First-principles data

* clean Ru(0001) compared with amorphous SiO2 with an OH density of 4.1 nm⁻², initial uptake of tricarbonyl(trimethylenemethane)ruthenium after the inhibitor 1-hexyne (100 Pa; a layer with a one-molecule gap in each cell wherever it stays), precursor at 10 Pa: transition-state theory on rev-vdW-DF2//r2SCAN+rVV10 (no better than guessing on published processes) (remark: this method missed its lab check on sticking probabilities; first steps on ideal surfaces, not a film's selectivity; one patch of a glass that a learned potential made; the limits are for a further step that takes 1 s or no time; the reference surface relaxed to a lower form; the slab has a lower form; this approach missed its lab check on selectivity; uptake on Ru(0001) is rough) log10 uptake-rate ratio, Ru(0001) over SiO2, at 250 °C (lower bound) -21.0, log10 uptake-rate ratio, Ru(0001) over SiO2, at 350 °C (lower bound) -17.5, upper limit of log10 of the uptake rate on Ru(0001) over that on SiO2 at 250 °C -18.6, upper limit of log10 of the uptake rate on Ru(0001) over that on SiO2 at 350 °C -13.5